Computed values

* Al8SbAs7 in F-43m, No. 216, molybdenum at an interstitial site, an ordered alloy: DD-RSH-CAM (remark: a lower state may be missing; this method missed its lab check on levels) emission width at 300 K (hole capture at charge 0) 0.26 eV
* Zn4SeS3 in P-43m, Sn on Zn's site, an ordered alloy: HSE (remark: a charge may not be stable) emission width at 300 K (hole capture at charge 0) 0.44 eV